{"compound": "diamond-cubic Ge", "space_group": "Fd-3m", "system": "interstitial F, at the measured lattice, charge +1, atom: Ge with 1 F at 1.90 Å and 3 Ge at 2.42 to 2.43 Å, 1.9 Å from the defect", "method": "HSE06 ΔSCF on r²SCAN geometries", "remark": "such values missed their lab check; one k-point can split like atoms by about 0.3 eV", "core-level Ge 2p binding-energy shift (relative to the perfect crystal) [eV]": 1.02}